Formula, System, Functional, Remark, ¹¹⁵In quadrupole coupling C_Q (eQV_zz/h) [MHz]
amorphous oxide with a metal composition of In:Ga:Zn = 1:3:2, "In atom (bonded to 5 O; 3.78 Å from the defect) at an O vacancy holding one H (charge -1; as H on metal; the missing O was bonded to 2 In and 1 Ga; nearest metals In at 1.4 Å, In at 1.8 Å, Ga at 2.3 Å, Zn at 3.4 Å and Zn at 3.4 Å)", HSE06 on r²SCAN geometries, "such values missed their lab check, which had only other elements; a learned potential made the glass; metals trap two of the electrons, and in HSE06 such forms are almost never as stable as charge +1", 234